{"formula": "Cu₄Ti₂Sc", "sg": "I4/mmm", "xc": "r2SCAN meta-GGA", "shear modulus [GPa]": 57, "Young's modulus [GPa]": 149}
{"formula": "Co₂Fe₂Ge", "sg": "R3̄m", "xc": "r2SCAN meta-GGA", "bulk modulus [GPa]": 200}
{"formula": "HgCs₂GeTe₄", "sg": "I4̄2m", "xc": "HSE06 hybrid DFT", "calculated least direct gap [eV]": 1.60, "calculated band gap with spin-orbit coupling [eV]": 0.91}
{"formula": "ordered Hg₀.₅Cd₀.₅Te", "sg": "R3m", "xc": "r2SCAN+rVV10", "density [g/cm³]": 6.80, "energy above competing phases [meV/atom]": 4, "cohesive energy [eV/atom]": 2.10}
{"formula": "Sr3Ga2As4", "sg": "C2/c", "xc": "r2SCAN meta-GGA", "volume [Å³/atom]": 27.1}
{"formula": "BiGeTe₃", "sg": "P3̄1m", "xc": "r2SCAN's bands fitted to HSE06's (with spin-orbit coupling)", "band gap of the bands used, in HSE06 with spin-orbit coupling [eV]": 0.08}
{"formula": "ordered GeTe₀.₂₅Se₀.₇₅", "sg": "Pmn2₁", "case": "(310)-oriented surface", "xc": "r2SCAN+rVV10", "surface energy [J/m2]": 0.34}
{"formula": "Rh₄SrSi₃", "sg": "P2₁/m", "xc": "r2SCAN, from the Fermi surface", "mean plasma frequency [eV]": 3.03}
{"formula": "Sn₃Sc", "sg": "Pm3̄m", "xc": "r2SCAN meta-GGA", "formation energy [eV/atom]": -0.21}
{"formula": "SnH₆S₂Cl₆", "sg": "P2₁3", "case": "(210)-oriented surface", "xc": "r2SCAN+rVV10", "remark": "perhaps lowered by a distortion", "surface energy [J/m2]": 0.20}
{"formula": "rocksalt cadmium sulfide", "sg": "Fm3̄m", "xc": "AMSET without the carriers' screening of phonons (r2SCAN's bands fitted to HSE06's, with spin-orbit coupling)", "mobility of electrons at 600 K by AMSET [cm²/(V s)]": 45, "peak power factor with electrons at 600 K by AMSET [μW/(cm K²)]": 10.6, "Seebeck coefficient with 10¹⁹ electrons per cm³ at 600 K by AMSET [μV/K]": -293, "peak figure of merit with electrons at 600 K for an assumed lattice": 0.42, "mobility of electrons at 600 K by AMSET along the second-best axis [cm²/(V s)]": 45, "rate at which polar phonons scatter electrons in the pure crystal at 600 K [per ps]": 162.1}
{"formula": "RuNiCaB₂", "sg": "Fdd2", "xc": "r2SCAN meta-GGA", "formation energy [eV/atom]": -0.45}